Calculated properties

reduced-density amorphous InGaZnO₄ (ρ = 5.24 g cm⁻³), O atom (bonded to 1 Ga and 2 Zn; 3.43 Å from the defect) at an O vacancy (charge 0; the missing O was bonded to 2 In and 1 Zn; nearest metals In at 1.8 Å, Zn at 2.1 Å, In at 2.5 Å, Ga at 3.1 Å and Ga at 3.6 Å)
functional: HSE06 on r²SCAN geometries
remark: such values missed their lab check; a learned potential made the glass
quadrupole coupling C_Q of ¹⁷O: 4.77 MHz